CsMoBr4 (space group P21/c), temperature: 200 by r2SCAN (remark: without scattering by spins) -> lattice thermal conductivity along the most conductive direction at 200 K (BTE, r2SCAN) 0.44 W/mK, directionally averaged lattice thermal conductivity κl at 200 K for a monoisotopic composition (Peierls–Boltzmann equation, r2SCAN) 0.30 W/mK, lattice thermal conductivity along the a axis at 200 K from the Boltzmann transport equation with r2SCAN 0.22 W/mK, κL along b at 200 K (r2SCAN, phonon BTE) 0.44 W/mK, c-axis phonon thermal conductivity κph at T = 200 K (Boltzmann transport equation, r²SCAN meta-GGA) 0.20 W/mK